## Bi$_{2}$Pd$_{4}$Zr$_{3}$Sb$_{2}$ in I$\bar{4}$2m
r2SCAN results
rigidity modulus: 42.0 GPa
elastic modulus: 111 GPa
Poisson's ratio ν: 0.32
crystal density: 8.72 g/cm³
modulus of hydrostatic compression: 106 GPa
Ranganathan–Ostoja-Starzewski anisotropy index: 0.18

## Zn$_{2}$AgMgBa$_{2}$ in Ibam
r2SCAN results
rigidity modulus: 9.2 GPa
elastic modulus: 24.4 GPa
Poisson's ratio ν: 0.33
crystal density: 4.96 g/cm³
modulus of hydrostatic compression: 23.9 GPa
Ranganathan–Ostoja-Starzewski anisotropy index: 2.0

## Ta$_{2}$HfC$_{3}$ in Immm
r2SCAN results
rigidity modulus: 224 GPa
elastic modulus: 542 GPa
Poisson's ratio ν: 0.21
crystal density: 13.9 g/cm³
modulus of hydrostatic compression: 309 GPa
Ranganathan–Ostoja-Starzewski anisotropy index: 0.14

## Pd$_{2}$IrSc$_{4}$ in R$\bar{3}$m
r2SCAN results
rigidity modulus: 48.0 GPa
elastic modulus: 125 GPa
Poisson's ratio ν: 0.30
crystal density: 7.14 g/cm³
modulus of hydrostatic compression: 104 GPa
Ranganathan–Ostoja-Starzewski anisotropy index: 0.46

## ZnCr$_{2}$O$_{9}$P$_{2}$ in Pnma
r²SCAN+U results
rigidity modulus: 49.7 GPa
elastic modulus: 127 GPa
Poisson's ratio ν: 0.28
crystal density: 4.02 g/cm³
modulus of hydrostatic compression: 76.1 GPa
Ranganathan–Ostoja-Starzewski anisotropy index: 2.1

## C$_{4}$H$_{8}$CoO$_{7}$ in P$\bar{1}$
r²SCAN+U+rVV10 results
rigidity modulus: 14.0 GPa
elastic modulus: 37.2 GPa
Poisson's ratio ν: 0.33
crystal density: 2.07 g/cm³
modulus of hydrostatic compression: 31.0 GPa
Ranganathan–Ostoja-Starzewski anisotropy index: 4.2

## SrB$_{2}$TeO$_{6}$ in R$\bar{3}$
r2SCAN results
rigidity modulus: 40.3 GPa
elastic modulus: 107 GPa
Poisson's ratio ν: 0.33
crystal density: 4.33 g/cm³
modulus of hydrostatic compression: 101 GPa
Ranganathan–Ostoja-Starzewski anisotropy index: 1.7

## IrYSi$_{3}$ in I4mm
r2SCAN results
rigidity modulus: 65.5 GPa
elastic modulus: 170 GPa
Poisson's ratio ν: 0.30
crystal density: 7.12 g/cm³
modulus of hydrostatic compression: 138 GPa
Ranganathan–Ostoja-Starzewski anisotropy index: 0.06